First-principles data

compound; symmetry; case; theory; remark; result
Pt₃Ni; Pmmm, No. 47; -; BEEF-vdW; -; "average DOS within approximately ±0.4 eV of the Fermi level 1.478 states/eV per atom; spin polarisation near the Fermi level -24.24 %; maximum spin magnetic moment on a single atom 0.697 μ_B"
(001)-oriented FePt₂ surface; I4/mmm, No. 139; film thickness 11.3 Å; PBEsol; -; net magnetization 1.26 μB per atom
TaNb₄Cu₄Si₄; I4/m, No. 87; -; r2SCAN; -; "cell parameter a 10.16 angstrom; unit-cell parameter c 3.593 angstrom"
MoSi₂C₃; P6₃mc, No. 186; neutral V(C) (next to 3 Mo and 1 Si), 48-atom simulation cell, with respect to the elemental phases; LAK; doubtful: it includes the strain energy of another functional's geometry; E_f 0.77 eV
(100)-oriented ordered PbS₀.₂Se₀.₆Te₀.₂ surface; I4mm, No. 107; film thickness 4.3 Å; BLYP; -; CBM depth below vacuum 3.11 eV
(11-20)-oriented ordered In₀.₆Ga₀.₄P₀.₂Sb₀.₈ surface; R3m, No. 160; film thickness 8.8 Å; HSE06; -; theoretical smallest valence-to-conduction band gap at the same k-point 1.323 eV
SrFeN2; P21/c; (001) surface, 12.3 Å film; r2SCAN; -; specific surface energy 1.02 J/m^2
ordered AlAs₀.₅Sb₀.₅; Amm2, No. 38; -; N12-SX; -; average DOS within approximately ±0.4 eV of the Fermi level 0.280 states/eV per atom